First-principles data

| crystal | case | method | remark | QCC C_Q for In-115 [MHz] | asymmetry parameter η of the electric field gradient tensor |
|---|---|---|---|---|---|
| reduced-density amorphous InGaZnO4 (ρ = 4.75 g cm⁻³) | In atom (bonded to 5 O at 2.06 to 2.33 Å), melt-quench model no. 5, without defects | r²SCAN | such values missed their lab check, which had only other elements; a learned potential made the glass; the sign means little, as η is near 1 | -157 | 0.98 |